DFT-LDA gives MnIr5Al4 (space group P4/mmm) (remark: doubtful: it includes the strain energy of another functional's geometry) an enthalpy of formation of -0.74 eV per atom.

r2SCAN meta-GGA gives ZrMn2Ga3 (space group P4/mmm) (remark: doubtful: it includes the strain energy of another functional's geometry) an enthalpy of formation of -0.26 eV per atom.

PET-MAD-S 1.6 (machine-learned potential) gives Ta2WTe3S3 (space group Cm) (remark: doubtful: it includes the strain energy of another functional's geometry) an enthalpy of formation of -0.67 eV per atom.

PET-OMAD-S (machine-learned potential) gives Sr2Cu2SnGe3 (space group Amm2) an enthalpy of formation of -0.45 eV per atom.

rev-vdW-DF2 gives SnGeS2Se2 (space group Cm) an enthalpy of formation of -0.29 eV per atom.

PET-OMat-S (machine-learned potential) gives TiW4 (space group I4/m) an enthalpy of formation of -0.08 eV per atom.

SevenNet-l3i5 (machine-learned potential) gives ScBiSe3 (space group P2_1/m) an enthalpy of formation of -1.04 eV per atom.

PET-OMat-S (machine-learned potential) predicts that Ru5Rh3 (space group Im-3m) has an enthalpy of formation of 0.54 eV per atom.